Computed values

## HF-modified H-Si(111) (originally one H on each top Si, 5.2 HF/nm² added), recoil ejection of H from the surface, kick along the outward normal to the H atom, which has 1 H-Si bond to the surface and lies 1.44 Å below the highest atom, 1.15 nm² cell at 0 K
r2SCAN molecular dynamics results
remark: not checked against measurements
outward kinetic energy left to the H once it has escaped (estimated after a recoil of 4.168 eV): 0.03 eV
outward kinetic energy left to the H once it has escaped (estimated after a recoil of 4.397 eV): 0.19 eV
outward kinetic energy left to the H once it has escaped (estimated after a recoil of 5.497 eV): 1.41 eV

## HF-modified (5.5 nm⁻²) reconstructed a-SiO2 surface with free OH, recoil ejection of H from the surface, kick along the outward normal to the H atom and not to its ligands, which has 1 H-F bond to the surface or its ligands and lies 2.42 Å below the highest atom, 1.45 nm² cell at 0 K
r2SCAN molecular dynamics results
remark: not checked against measurements; a learned potential made the glass
outward kinetic energy left to the H once it has escaped (estimated after a recoil of 6.378 eV): 0.16 eV
outward kinetic energy left to the H once it has escaped (estimated after a recoil of 8.752 eV): 2.61 eV

## InP(100)-(2×2), ending in P dimers with one H each, recoil ejection of H from the surface, kick along the outward normal to the H atom, which has 1 H-P bond to the surface and is outermost, 1.39 nm² cell at 0 K
r2SCAN molecular dynamics results
remark: not checked against measurements
outward kinetic energy left to the H once it has escaped (estimated after a recoil of 3.532 eV): 0.08 eV
outward kinetic energy left to the H once it has escaped (estimated after a recoil of 5.008 eV): 1.60 eV